| crystal | symmetry | system | functional | density of states N(E) averaged over approximately EF ± 0.4 eV [states/eV per atom] |
|---|---|---|---|---|
| TaTiSi4 | Amm2 | germanium substituting for silicon (site 3 of 4), doped with 25% germanium | r2SCAN | 0.403 |
| PtIrSi2(100) surface | Pmn21 | t_film = 3.5 Å | PBEsol | 0.611 |